| Formula | Space group | Case | Functional | Remark | Result |
|---|---|---|---|---|---|
| GaAl4N2As3 | I-4m2 | - | DFT-PBEsol | doubtful | mean electronic relative permittivity 10.00; long-wavelength refractive index (mean over directions) 3.163 |
| CdHgZn2S4 | I-42m | +2% uniaxial strain along [001] | hybrid DFT (HSE06) | - | theoretical band gap 1.99 eV |